Ne + Mn system (two neutral atoms in free space), pair energy minus the sum of the isolated-atom energies, lowest state found / scalar-relativistic CCSD(T) (remark: not checked against measurements) / V(r = 1.5 Å): 5.525 eV / V(r = 1.6 Å): 3.723 eV / V(r = 1.8 Å): 1.862 eV / V(r = 2 Å): 1.050 eV / V(r = 2.2 Å): 0.638 eV / V(r = 2.4 Å): 0.397 eV